Computed values

CsBr (Pm-3m), on the lattice of CsCl
functional: LDA
calculated minimum direct band gap: 4.188 eV
experiment: unstrained CsBr (CsCl type, Pm-3m): band gap = 7.3 eV (mostly low-temperature values)